Simulation summary

Task: estimate the DFT-PBE result for the point defect Vac_Ta× in TiTaSi2 (space group R-3m) (28-atom supercell, elemental reference states) (remark: doubtful: it includes the strain energy of another functional's geometry).
Answer: defect formation energy 1.53 eV

Q: What does DFT-PBE give for the point defect Ga_Ge× (site 1 of 2) in GaGe2SbTe5 (space group P3m1) (36-atom supercell, elemental reference states) (remark: doubtful: it includes the strain energy of another functional's geometry)?
A: The defect formation energy is -0.25 eV.

Task: estimate the AM05 result for a neutral Si-on-Hf antisite in HfSiO4 (space group I41/amd) (36-atom cell, from the pure elements) (remark: doubtful: it includes the strain energy of another functional's geometry).
Answer: defect formation energy 6.83 eV

Q: What does DFT (LDA) give for the point defect Vac_Sn× (site 2 of 2) in Sn3TiSe8 (space group P-3m1) (36-atom supercell, elemental reference states) (remark: doubtful: it includes the strain energy of another functional's geometry)?
A: The defect formation energy is 3.02 eV.

Q: What does DFT-PBE give for a neutral H interstitial in RhAl3 (space group Pm-3m) (32-atom cell, Al-rich) (remark: doubtful: it includes the strain energy of another functional's geometry)?
A: The defect formation energy is 1.22 eV.

Q: What does SevenNet-l3i5 (machine-learned potential) give for the point defect Vac_O× (site 11 of 12) in Ga6AlScO12 (space group P1) (40-atom supercell, elemental reference states)?
A: The defect formation energy is 4.52 eV.

Q: What does SCAN give for the point defect Vac_Ti× in Ti2BSn (space group P63/mmc) (32-atom supercell, elemental reference states) (remark: doubtful: it includes the strain energy of another functional's geometry)?
A: The defect formation energy is 5.48 eV.

Q: What does r2SCAN+D3(BJ) give for the point defect Vac_Y× (site 2 of 2) in cubic yttrium sesquioxide (O-rich limit, 40-atom supercell)?
A: The defect formation energy is 5.43 eV.

Task: estimate the DFT (LDA) result for the point defect Li_S× (site 1 of 2) in beta-NaFeO2-type lithium gallium disulfide (32-atom supercell, elemental reference states) (remark: doubtful: it includes the strain energy of another functional's geometry).
Answer: defect formation energy 2.38 eV

Q: What does PET-MAD-S 1.6 (machine-learned potential) give for the point defect Pt_i× in ZnPt5P (space group P4/mmm) (28-atom supercell, elemental reference states)?
A: The defect formation energy is 3.59 eV.

Q: What does PET-OMat-S (machine-learned potential) give for the point defect Vac_Ge× (next to 3 Ge and 1 Sn) in ordered Sn0.25Ge0.75 (space group R3m) (Ge-rich limit, 28-atom supercell)?
A: The defect formation energy is 1.58 eV.

Task: estimate the r2SCAN+D3(BJ) result for a neutral H interstitial in ZrSeTe (space group P3m1) (27-atom cell, from the pure elements).
Answer: defect formation energy 0.71 eV

Task: estimate the PBEsol+D3 result for the point defect Si_i× in ordered ZnGe0.5Si0.5N2 (space group Pc) (32-atom supercell, elemental reference states) (remark: doubtful: it includes the strain energy of another functional's geometry).
Answer: defect formation energy 5.70 eV

Task: estimate the DFT-r2SCAN result for the point defect Se_i× in WNbSe4 (space group P-6m2) (54-atom supercell, elemental reference states) (remark: doubtful: it includes the strain energy of another functional's geometry).
Answer: defect formation energy 2.50 eV

Task: estimate the DFT-r2SCAN result for the point defect Vac_Ge× in ordered Ge0.5Si0.5O2 (space group P21) (24-atom supercell, elemental reference states) (remark: doubtful: it includes the strain energy of another functional's geometry).
Answer: defect formation energy 12.26 eV

Task: estimate the DFT-PBEsol result for the point defect In_i× in indium monoarsenide (As-rich limit, 32-atom supercell).
Answer: defect formation energy 3.02 eV

Q: What does SevenNet-l3i5 (machine-learned potential) give for the point defect Vac_Co× in L21 CrCo2Si (32-atom supercell, elemental reference states)?
A: The defect formation energy is 0.84 eV.

Task: estimate the PET-MAD-S 1.6 (machine-learned potential) result for the point defect Vac_Cu× (site 1 of 2) in Cu3Li (space group Fmmm) (in-plane strain: -0.5% biaxial, plane: (110), cell size: 32 atoms, μ_Cu at the Cu-rich limit).
Answer: defect formation energy 1.16 eV

Q: What does DFT-PBE give for the point defect Vac_S× in pyrite-type nickel disulphide (Ni-rich limit, 24-atom supercell) (remark: doubtful: it includes the strain energy of another functional's geometry)?
A: The defect formation energy is 0.25 eV.

Task: estimate the MACE-MPA-0 (machine-learned potential) result for the point defect Vac_O× (site 3 of 4) in ScLuSi2O7 (space group C2) (33-atom supercell, elemental reference states).
Answer: defect formation energy 5.83 eV

Task: estimate the PET-OMAD-S (machine-learned potential) result for a neutral P-on-Al antisite in Al2NP (space group R-3m) (28-atom cell, from the pure elements).
Answer: defect formation energy 0.65 eV

Task: estimate the PET-MAD-S 1.6 (machine-learned potential) result for the point defect N_i× in B2 RuTi (space group Pm-3m) (Ti-rich limit, 32-atom supercell).
Answer: defect formation energy -0.59 eV

Q: What does DFT (LDA) give for a neutral Co vacancy in Co (space group Fm-3m) (27-atom cell, from the pure elements)?
A: The defect formation energy is 2.13 eV.
Measurements on Co (fcc, Fm-3m) find a vacancy formation energy of 1.25 eV (polycrystal, 833 to 1333 K, inferred from quenched-in internal friction, attribution to single vacancies uncertain, quenching).

Task: estimate the DFT-PBE result for the point defect Vac_Se× in a sheet of WSSe (in-plane strain ε_xx = ε_yy = -1%, 36 atoms per cell, elemental reference states).
Answer: defect formation energy 2.15 eV

Task: estimate the rVV10 result for the point defect Se_S× (site 2 of 3) in PtSn2S3Se3 (space group Cm) (36-atom supercell, elemental reference states) (remark: doubtful: it relaxed to a cell whose proportions differ from the given one's by over 8%).
Answer: defect formation energy 0.30 eV

Q: What does DFT-PBEsol give for the point defect N_i× in Pt2ThSi2 (space group Immm) (referenced to the elemental phases, 25 atoms per supercell, biaxial ε_∥ = -1.2% in (100))?
A: The defect formation energy is 0.85 eV.

Task: estimate the DFT-r2SCAN result for the point defect Vac_O× (4-fold site) in ordered In0.5Al1.5O3 (space group R3) (40-atom supercell, elemental reference states).
Answer: defect formation energy 5.23 eV

Task: estimate the GFN1-xTB (tight binding) result for the point defect Vac_Pd× (site 1 of 2) in dhcp palladium (space group P63/mmc) (referenced to the elemental phases, 36 atoms per supercell, biaxial ε_∥ = +1% in (0001)).
Answer: defect formation energy 0.83 eV

Q: What does PET-OMat-S (machine-learned potential) give for the point defect Ar_i× in strontium selenogallate (space group Cccm) (28-atom supercell, elemental reference states)?
A: The defect formation energy is 0.86 eV.

Q: What does SevenNet-l3i5 (machine-learned potential) give for a neutral H interstitial in alpha-LiGaO2 (space group R-3m) (28-atom cell, from the pure elements)?
A: The defect formation energy is 1.56 eV.

Task: estimate the PET-MAD-S 1.6+D3(BJ) (machine-learned potential) result for a neutral Se vacancy in a sheet of Mo3Se2S4 (36-atom cell, from the pure elements).
Answer: defect formation energy 2.38 eV

Q: What does SevenNet-l3i5 (machine-learned potential) give for the point defect Vac_Mo× (site 2 of 2) in Mo3TaN4 (space group P-6m2) (32-atom supercell, elemental reference states)?
A: The defect formation energy is 0.38 eV.